Computed values

- Al2BiLaO6 [#44], Ti-for-Bi substitution, 1 in 4: DFT-HSE06 computed largest energy gap near the Fermi level 3.084 eV, computed highest occupied to lowest unoccupied eigenvalue gap 3.084 eV, net spin magnetic moment per cell 1 μ_B, highest spin magnetic moment among all atomic sites 0.757 μ_B
- zinc-blende HgSe [#216], Li-for-Hg substitution, 12.5% Li: DFT-HSE06 computed largest energy gap near the Fermi level 0.387 eV, computed highest occupied to lowest unoccupied eigenvalue gap 0.000 eV [experimental value: undoped HgSe (F-43m): band gap = 0.0 eV (zero-gap material)]
- CuF4Sr [#140], O-for-F substitution, 1 in 16: SevenNet-l3i5 (machine-learned potential) substitution energy 3.02 eV
- Al3MoTi2 [#65], (100) surface plane, 4.1 Å film: r2SCAN+SOC (remark: doubtful: it includes the strain energy of another functional's geometry) surface energy σ 1.75 J/m^2